Calculated properties

ωB97M-V//ωB97X-D3(BJ) run on gas-phase dissociation MnCp(C2Me2)(CO) → MnCp(CO) + MeC≡CMe, C2Me2: 2-butyne (remark: not checked against measurements; a ground state's spin is unsure) finished: bond dissociation energy at 0 K = 0.95 eV
r2SCAN-D4//ωB97X-D3(BJ) run on gas-phase dissociation GaCl2(iPr-amd) → GaCl(iPr-amd) + Cl, iPr-amd: N,N'-diisopropylacetamidinato (remark: not checked against measurements) finished: bond dissociation energy at 0 K = 4.49 eV
ωB97M-V//ωB97X-D3(BJ) run on the gas-phase dissociation Sc(NEtMe)2(OH) → Sc(NEtMe)2 + OH (remark: not checked against measurements) finished: bond dissociation energy at 0 K = 5.58 eV
r2SCAN-D4//ωB97X-D3(BJ) run on gas-phase dissociation ScCl3(NMe3) → ScCl2(NMe3) + Cl (remark: not checked against measurements) finished: bond dissociation energy at 0 K = 5.44 eV
r2SCAN-D4//ωB97X-D3(BJ) run on gas-phase dissociation MgCp(NEt2) → Mg(NEt2) + Cp (remark: not checked against measurements) finished: bond dissociation energy at 0 K = 3.46 eV
PBE0-D3(BJ)//ωB97X-D3(BJ) run on gas-phase dissociation YCl2(OSiMe3) → YCl2 + OSiMe3 (remark: not checked against measurements) finished: bond dissociation energy at 0 K = 5.63 eV
PBE0-D3(BJ)//ωB97X-D3(BJ) run on gas-phase dissociation NbF5(OMe2) → NbF5 + Me2O (remark: not checked against measurements) finished: bond dissociation energy at 0 K = 0.89 eV
CCSD(T)//ωB97X-D3(BJ) run on splitting of a free TaCl3Br2 molecule into neutral TaCl3Br and Br fragments (remark: not checked against measurements) finished: bond dissociation energy at 0 K = 2.89 eV
ωB97M-V//ωB97X-D3(BJ) run on gas-phase dissociation Ti(SiH3)(NMe2)3 → Ti(NMe2)3 + SiH3 (remark: not checked against measurements) finished: bond dissociation energy at 0 K = 2.39 eV
CCSD(T)//ωB97X-D3(BJ) run on gas-phase dissociation SiH(NMe2)3 → SiH(NMe2)2 + NMe2 (remark: not checked against measurements) finished: bond dissociation energy at 0 K = 4.20 eV
r2SCAN-D4//ωB97X-D3(BJ) run on the gas-phase dissociation CoCp(NMe3) → Co(NMe3) + Cp (remark: not checked against measurements) finished: bond dissociation energy at 0 K = 3.54 eV
ωB97M-V//ωB97X-D3(BJ) run on gas-phase dissociation MnEt(CO)4 → MnEt(CO)3 + CO (remark: not checked against measurements) finished: bond dissociation energy at 0 K = 1.34 eV
ωB97M-V//ωB97X-D3(BJ) run on gas-phase dissociation Cr(C2Me2)(CO)4 → Cr(C2Me2)(CO)3 + CO, C2Me2: 2-butyne (remark: not checked against measurements; far from the other functionals; a ground state's spin is unsure) finished: bond dissociation energy at 0 K = 1.60 eV
ωB97M-V//ωB97X-D3(BJ) run on the gas-phase dissociation PdH(hfac) → Pd(hfac) + H, hfac: hexafluoroacetylacetonato (remark: not checked against measurements) finished: bond dissociation energy at 0 K = 2.07 eV
r2SCAN-D4//ωB97X-D3(BJ) run on dissociation of gaseous Cr(CO)4(PH3) into Cr(CO)3(PH3) and CO (remark: not checked against measurements) finished: bond dissociation energy at 0 K = 1.94 eV
ωB97M-V//ωB97X-D3(BJ) run on gas-phase dissociation Co(CO)2(NO)(SMe2) → Co(CO)2(SMe2) + NO (remark: not checked against measurements; spin-contaminated) finished: bond dissociation energy at 0 K = 1.69 eV
r2SCAN-D4//ωB97X-D3(BJ) run on gas-phase dissociation FeCpEt(CO)2 → FeCpEt(CO) + CO (remark: not checked against measurements; a ground state's spin is unsure) finished: bond dissociation energy at 0 K = 1.65 eV
PBE0-D3(BJ)//ωB97X-D3(BJ) run on WOCl4·THF(g) → WOCl4(g) + THF(g), thf: tetrahydrofuran (remark: not checked against measurements) finished: bond dissociation energy at 0 K = 0.83 eV
PBE0-D3(BJ)//ωB97X-D3(BJ) run on splitting of a free MgCl(NiPr2) molecule into neutral Mg(NiPr2) and Cl fragments (remark: not checked against measurements) finished: bond dissociation energy at 0 K = 4.82 eV
ωB97M-V//ωB97X-D3(BJ) run on splitting of a free PH2(NiPr2) molecule into neutral PH(NiPr2) and H fragments (remark: not checked against measurements) finished: bond dissociation energy at 0 K = 3.09 eV
PBE0-D3(BJ)//ωB97X-D3(BJ) run on gas-phase dissociation SeMe(NEt2) → SeMe + NEt2 (remark: not checked against measurements) finished: bond dissociation energy at 0 K = 1.92 eV
r2SCAN-D4//ωB97X-D3(BJ) run on gas-phase dissociation YCl2(NHtBu) → YCl2 + NHtBu (remark: not checked against measurements) finished: bond dissociation energy at 0 K = 3.94 eV
ωB97M-V//ωB97X-D3(BJ) run on gas-phase dissociation TiCl3(hmds) → TiCl2(hmds) + Cl, hmds: bis(trimethylsilyl)amido (remark: not checked against measurements) finished: bond dissociation energy at 0 K = 3.75 eV
B2GP-PLYP-D3(BJ)//ωB97X-D3(BJ) run on the gas-phase dissociation SiMe3(hfac) → SiMe3 + hfac, hfac: hexafluoroacetylacetonato (remark: not checked against measurements) finished: bond dissociation energy at 0 K = 4.76 eV